Calculated properties

Task: estimate the r²SCAN result for a Ge–O defect pair (Ge_{Y}–O_{i}) in C-type yttrium(III) oxide (charge +1, C1 symmetry, local vibrational mode: the only one found about its light atoms, mainly a stretch of O-O) (remark: its lab check passed, but had no case like this).
Answer: isotope shift of the harmonic wavenumber (¹⁸O in place of ¹⁶O at the defect's O) -23.1 cm-1 and isotope shift of the harmonic wavenumber (¹⁸O in place of ¹⁶O at an O 1.47 Å from the defect's O) -26.6 cm-1

Task: estimate the r²SCAN result for a Si–Te defect pair (Si_{Al}–Te_{As}) in aluminum arsenide (AlAs) (charge 0, C3v symmetry, local vibrational mode: the 3rd highest of 3, in a phonon gap) (remark: its lab check passed, but had no case like this).
Answer: isotope shift of the harmonic wavenumber (³⁰Si in place of ²⁸Si at the defect's Si) -4.8 cm-1